Computed values

Compound	System	Functional	Remark	Result
Cu solute at the Σ9(114)[1-10] STGB in bcc Mo	areal solute density 1/0.84 nm⁻²	DFT-r2SCAN	only its sign was checked against measurements	ΔW_sep per solute atom (Rice-Wang), as-cleaved solute site, negative for embrittlement -0.47 eV; change in work of separation per unit area (solute left in its as-cleaved position) -0.09 J/m²
H at the Σ7 symmetric tilt GB with (321) boundary plane and [-111] rotation axis in fcc Cu	areal solute density 1/0.96 nm⁻²	DFT-r2SCAN	only its sign was checked against measurements	solute-induced change in the work of separation per solute atom in the Rice-Wang model, lowest-energy site on either fracture surface (negative = embrittling) -0.59 eV; segregation-induced change in ideal work of fracture per unit area, solute at its most stable site on either fracture surface -0.10 J/m²